Task: estimate the G₀W₀@r2SCAN + r2SCAN+rVV10 relaxation energies result for Bi_W in 2H-WSe₂ (space group P6₃/mmc) (remark: spin-orbit coupling matters here, and is left out; a lower state may be missing; not converged with the cell's size; not checked against measurements).
Answer: charge-state transition level (−/0) referenced to the VBM 0.56 eV

Task: estimate the RPBE//rev-vdW-DF2 result for the reaction Ru(C6H6)(chd)* → Ru(cyclo[CH2CHCHCHCHCH])(C6H6)* + H* on Ru(0001) (chd: 1,3-cyclohexadiene) (remark: this method puts whole depositions too far uphill).
Answer: reaction energy at infinite separation of the adsorbed species -0.99 eV

Q: What does r2SCAN+rVV10 give for one Al atom on free-standing pristine monolayer InSe (remark: not checked against measurements)?
A: The penetration barrier through the sheet from the landing site is 0.69 eV.

Task: estimate the HSE06 result for Pca2₁ HfO₂ with 6.25% Sc on cation sites, compensated by vacancies on 1.56% of O sites (stress-free, one quasi-random Hf30Sc2O63 cell, single domain, axis 1 the long one and 3 along the polarization as counted from fluorite) (remark: not checked against measurements).
Answer: piezoelectric coefficient d33 -1.4 pm/V, piezoelectric coefficient d31 -3.5 pm/V, piezoelectric coefficient d32 -1.5 pm/V, piezoelectric coefficient d15 -3.2 pm/V, piezoelectric coefficient d24 5.6 pm/V and clamped-film piezoelectric coefficient d33,f along c -2.80 pm/V

Task: estimate the r2SCAN+rVV10 result for Pca2₁ Hf₀.₅Zr₀.₅O₂ with 6.25% La on cation sites, compensated by vacancies on 1.56% of O sites ((001) film at -2% biaxial strain, one quasi-random Hf15Zr15La2O63 cell, uniform polarization reversal with the polar and spacer layers swapping roles).
Answer: anion switching displacement relative to the cations (mean) 0.573 angstrom and Z* of an anion averaged over its travel -2.03 e

Task: estimate the LAK on r2SCAN geometries result for an O atom (bonded to 3 Ga at 1.85 to 1.90 Å) in amorphous-phase InGaZnO₄ (defect-free, quenched sample 2) (remark: such values missed their lab check; a learned potential made the glass).
Answer: nuclear quadrupole coupling constant C_Q of ¹⁷O 3.70 MHz

Task: estimate the HSE06 on r2SCAN geometries result for a vacant Si site at the 1/2⟨110⟩{001} Lomer edge dislocation in Si (space group Fd3̄m) (Burgers vector 1/2⟨110⟩, line along ⟨110⟩, glide plane (001), core structure: 5/7 ring, one defect per 15.4 Å of line) (remark: the same calculation in r2SCAN missed its lab check; the crystal between the cell's cores is strongly sheared).
Answer: binding energy to the dislocation (positive = attractive) at a Fermi level 0.23 eV above the VBM 2.23 eV and binding energy to the dislocation (positive = attractive) at a Fermi level 0.93 eV above the VBM 2.09 eV

Q: What does r²SCAN give for Mn on Ge's site in diamond-cubic Ge (space group Fd-3m) (in its lowest form at each charge)?
A: The relaxation volume in charge state -1 with the Fermi level at the valence band maximum is 3.7 Å^3, the relaxation volume (charge state -1, electron reservoir at the CBM) is -3.7 Å^3, the slope of defect formation energy vs. (001) biaxial tensile strain, charge state -1, Fermi level at VBM is -22 meV/%, the minimum ∂E_form/∂ε over orientations, uniaxial tension along [110] with lateral relaxation, charge state -1, Fermi level at E_v is -11 meV/% and the upper limit over orientations of the formation energy vs. tensile strain slope, uniaxial stress along [110], charge -1, Fermi energy at the valence band edge is -11 meV/%.

Task: estimate the HSE06 result for Si on C's site near the interface of SiO2 on 4H-SiC(1-100) (0.2 Å into the amorphous SiO2 from interface 1, at a site bonded to 1 O + 3 Si) (remark: one site in one model; shallow levels aren't counted).
Answer: stable charge state q at E_F = E_V (4H-SiC) 1 e and defect charge state with the Fermi level at the conduction band edge of 4H-SiC 0.00 e

Task: estimate the ωB97M-V/SMD//B3LYP-D4 result for the third transition state in the aqueous cleavage of the Si-N bond of Si(NH2)F2-NH2 (a cluster model of silicon nitride) by water (helped by H3PO4) (3 further explicit waters, etchant at 1 mol/L, associative path; at this point: Si-O forms).
Answer: WBI of the Si–N bond to the leaving group 0.53, IAO charge on the central Si atom 1.95 e, leaving-nitrogen IAO charge -0.78 e and Wiberg bond order (WBO) of the forming silicon–oxygen bond 0.09

Q: What does r2SCAN on r2SCAN+rVV10 geometries give for one H2 molecule in porous organosilicate glass (SiCOH) with two methyl groups to three Si (modelled as Si27C18O45H54) (at one cell's bottleneck, centred 2.85 Å from the nearest atom of the undisturbed glass, closest contact H to H 2.73 Å) (remark: not checked against measurements; the glass is a bond-switching model; the gas only turns or shifts at the saddle; a lower path may be missing; the top is approximate, as no saddle converged)?
A: The permeation barrier (highest point on the lowest-barrier path through the glass, relative to the free gas) is 0.00 eV and the activation energy for diffusion, from the most stable site to the top of the easiest path through the glass is 0.04 eV.

Q: What does r2SCAN-D4//ωB97X-D3(BJ) give for gaseous IrF6⁻ (triplet, anion of: iridium hexafluoride) (remark: the singlet is spin-contaminated, so the true gap is probably about twice this)?
A: The relative electronic energy of the singlet (triplet = 0) is 0.25 eV.

Q: What does PBEsol + Kubo-Greenwood give for randomly distributed substitutional Al on Zr sites in ZrN (space group Fm3̄m) (5.8 per 100 lattice sites, or 12% of the Zr sites, atoms at rest, averaged over directions) (remark: not checked against measurements)?
A: The ρ_res is 26.7 μΩ-cm and the residual electrical resistivity normalized by defect concentration is 4.6 μΩ cm per % of sites.

Task: estimate the transition-state theory on rev-vdW-DF2//r2SCAN+rVV10 result for the reaction Hf(MeCp)2Me(OMe) → C14H19HfO* + H* (by C-H scission, with the H going to the surface's N; Hf(MeCp)2Me(OMe) = methoxo(methyl)bis(methylcyclopentadienyl)hafnium) on bare TiN(100) (1.16 nm² cell, gas at 10 Pa) (remark: this method missed its lab check on sticking probabilities; the product can fall back, so it assumes a further step that takes 1 s; with estimated vibrations).
Answer: log10 of the net rate per site in s⁻¹ at 150 °C, ignoring competing reactions -16.0, log10 of the net rate per site in s⁻¹ at 250 °C, ignoring competing reactions -16.2, log10 of the net rate per site in s⁻¹ at 350 °C, ignoring competing reactions -16.3 and log10 of the net rate per site in s⁻¹ at 450 °C, ignoring competing reactions -16.4

Task: estimate the scalar-relativistic r2SCAN result for an isolated pair of neutral Ar and Bi atoms (lowest electronic state found, spin-unrestricted).
Answer: difference between the numbers of majority- and minority-spin electrons at 1.3 Å 1, difference between the numbers of majority- and minority-spin electrons at 1.4 Å 1, difference between the numbers of majority- and minority-spin electrons at 1.5 Å 1, difference between the numbers of majority- and minority-spin electrons at 1.6 Å 1, difference between the numbers of majority- and minority-spin electrons at 1.8 Å 1 and difference between the numbers of majority- and minority-spin electrons at 2 Å 1

Q: What does r²SCAN give for an O atom (bonded to 1 In, 1 Ga and 1 Zn; 3.97 Å from the defect) at interstitial H (charge +1; as a hydroxyl; nearest metals Zn at 2.2 Å, Ga at 2.4 Å, Zn at 2.4 Å, In at 2.6 Å and In at 2.8 Å) in amorphous 2:1:1 indium-gallium-zinc oxide (remark: not checked against measurements; a learned potential made the glass; without the cell's charged background, about 0.2 eV higher per unit of positive charge; with the core hole its sign may differ)?
A: The initial-state chemical shift of the O 1s binding energy from its mean in the defect-free film is -0.26 eV and the initial-state O 1s core-level binding energy shift relative to the same atom in the defect-free structure is 0.27 eV.

Task: estimate the scalar-relativistic r2SCAN result for an isolated pair of neutral F and Sc atoms (lowest electronic state found).
Answer: HOMO eigenvalue at an interatomic distance of 0.4 Å -3.56 eV, HOMO eigenvalue at an interatomic distance of 0.45 Å -3.55 eV, HOMO eigenvalue at an interatomic distance of 0.5 Å -3.37 eV, HOMO eigenvalue at an interatomic distance of 0.6 Å -3.13 eV, HOMO eigenvalue at an interatomic distance of 0.7 Å -2.94 eV and HOMO eigenvalue at an interatomic distance of 0.8 Å -2.82 eV

Task: estimate the r2SCAN+rVV10//rev-vdW-DF2 result for SiH₂Cl₂ on Si-terminated tetragonal WSi₂(112) (remark: the same calculation in rev-vdW-DF2 missed its lab check on binding energies).
Answer: harmonic free energy of adsorption at 10 Pa and 200 °C 0.77 eV, harmonic free energy of adsorption at 10 Pa and 300 °C 0.99 eV and harmonic free energy of adsorption at 10 Pa and 400 °C 1.22 eV

Q: What does CCSD(T)//PBE0-D3(BJ) give for the gas-phase reaction Al(NMe2)3 → AlH(NMe2)2 + MeN=CH2 (remark: not checked against measurements)?
A: The enthalpy of activation, ΔH‡, at T = 298 K for one step is 184.5 kJ mol⁻¹.

Q: What does r2SCAN+rVV10 give for an O atom (in C7H5CoO2; bonded to C) of reacted CoCp(CO)2 (inserted into a surface Si-O bond) on dried a-SiO₂ slab with a free OH coverage of 1.4 nm⁻² and strained Si exposed at the surface (coverage 0.69 per nm²) (remark: one small patch, and a learned potential made the glass; the surface is metastable, as it has a lower form; other products may be lower)?
A: The d(O–C) is 1.21 angstrom and the height z (z = 0 at the top heavy atom of the adsorbate-free surface) is -0.6 angstrom.

Q: What does rev-vdW-DF2 give for the reaction cyclo[CCCHCHCHCH]* → cyclo[CCCCHCHCH]* + H* on Rh(211) (remark: not checked against measurements)?
A: The reaction energy at infinite separation of the adsorbed species is 0.30 eV.

Task: estimate the LDA result for anatase TiO₂ co-doped with 1 Al and 1 P on Ti sites per 8 formula units (lowest arrangement found, stress-free) (remark: the same calculation in r2SCAN+rVV10 missed its lab check; these methods wrongly put other TiO2 phases below rutile).
Answer: total energy with respect to the rutile phase -14.5 meV per formula unit

Q: What does PBEsol give for off-center N on V's site in VSi2 (space group P6222) (remark: not checked against measurements)?
A: The formation energy above that of the most favorable N site, at the V-rich extreme where the formation energy of a native defect falls to zero is 2.92 eV, the formation energy above that of the most favorable N site, at the Si-rich extreme where the formation energy of a native defect falls to zero is 0.00 eV and the formation energy relative to the most stable N site, at the midpoint of the chemical potential range is 1.15 eV.

Task: estimate the transition-state theory on r2SCAN+rVV10 result for the reaction Si-O + HCl → Si-Cl + H-O of one molecule with one Si-O bond in amorphous silicon oxycarbide with 9% C and no H (modelled as Si42C10O64) (at one 1.7 Å bond picked for a low transition state, with the attacked Si bonded to 3 O and 1 C, and the leaving O to 2 Si at an angle of 125° to the bond) (remark: not checked against measurements; the glass is a bond-switching model; no tunnelling or back reaction).
Answer: log10 prefactor (s⁻¹, incl. ZPE term, 900 °C) 11.3

Q: What does r2SCAN on r2SCAN+rVV10 geometries give for a C atom (bonded to O and Cr; one of 4 alike) of intact adsorbed Cr(CO)6 on bare, unpassivated (110) NiAl (coverage 1.08 per nm²) (remark: at best metastable, as a reacted form is lower)?
A: The Bader charge on C in the ground state is 0.86 e, the Bader charge on core-ionised C, counting the hole's positive charge is 0.24 e, the change in adsorbate Bader electron population from the ground state to the core-hole state (overestimates electron transfer) is 0.97 and the range of initial-state C 1s core-level shifts among like atoms (max − min) is 0.11 eV.

Task: estimate the r²SCAN result for interstitial Cl in a non-crystalline In-Ga-Zn mixed oxide (In:Ga:Zn = 3:1:1 by moles of metal) (at a site where it rests at charge -1 as a chloride ion, with Cl bonded to In at 2.66 Å, In at 2.77 Å, Fermi level at the conduction band minimum, against ½Cl2) (remark: a learned potential made the glass; not checked against measurements; one site in one model; includes a lasting rearrangement of the glass).
Answer: defect formation energy, q = -1 -1.08 eV

Task: estimate the PBEsol result for Pca2₁ ZrO₂ with 6.25% Sr on cation sites, compensated by vacancies on 3.12% of O sites ((001) film at 0% biaxial strain, one quasi-random Zr30Sr2O62 cell) (remark: not checked against measurements).
Answer: ⟨ε^S⟩, static relative permittivity 26.8, ε_⊥ (static, normal to the film plane, fixed strain) 29.6, mean electronic dielectric constant 5.36, κ along the long axis a (static, fixed strain) 23.4, clamped static relative permittivity along b 27.5 and clamped static relative permittivity along the polar axis c 29.6

Q: What does r2SCAN-D4//ωB97X-D3(BJ) give for the gas-phase dissociative ionization e⁻ + GeCl3(acac) → GeCl3⁺ + acac + 2 e⁻ (acac: acetylacetonato) (remark: not checked against measurements)?
A: The thermodynamic threshold (T = 0 K) is 11.45 eV.

Task: estimate the ωB97M-V//ωB97X-D3(BJ) result for gaseous MoSF2 (name: difluorosulfidomolybdenum) (remark: the singlet is spin-contaminated, so the true gap may differ much).
Answer: relative electronic energy of the singlet (triplet = 0) 0.19 eV

Q: What does r2SCAN+rVV10 with HSE06 band edges give for Co_Mo in 2H-MoS₂ (space group P6₃/mmc) (remark: less sure for a partly filled d or f shell; this method missed its lab check)?
A: The charge-state transition level (−/0) referenced to the VBM is 0.68 eV, the charge-state transition level (−/0) under the CBM is 0.80 eV, the charge-state transition level (2−/−) referenced to the VBM is 1.02 eV and the charge-state transition level (2−/−) under the CBM is 0.46 eV.

Task: estimate the transition-state theory on RPBE//r2SCAN+rVV10 result for the ligand transfer F* + HCl → Cl* + HF, which hands Cl to a top Li atom (originally bonded to 5 F) on LiF(100) (1.18 nm² cell) (remark: r2SCAN+rVV10 missed its lab check on barriers; a lower path may exist).
Answer: log10 of the rate of passing over the activation barrier in s⁻¹ per available site, gas reactant at 1 Torr, 150 °C -5.5, log10 of the rate of passing over the activation barrier in s⁻¹ per available site, gas reactant at 1 Torr, 250 °C -3.9 and log10 of the rate of passing over the activation barrier in s⁻¹ per available site, gas reactant at 1 Torr, 350 °C -2.8

Q: What does r2SCAN+rVV10 give for Bi3 cluster adsorbed on clean alpha-Al₂O₃(0001) (unreacted with the surface) (remark: this method missed its lab check; the flat form isn't level)?
A: The energy of the heaped or upright form less the flat-lying form is 0.89 eV.